DFT results

Substitutional P on the Mg site ($\mathrm{P_{Mg}}$) in magnesium cadmium telluride (Mg$_{3}$CdTe$_{4}$) (P-43m, cubic) (alloy with ordered site occupancies) was studied in r²SCAN+rVV10, where its P site-projected magnetic moment inside the PAW augmentation sphere, defect charge 0 equals 0.30 Bohr magnetons and its P site-projected magnetic moment inside the PAW augmentation sphere, defect charge -2 equals 0.29 Bohr magnetons.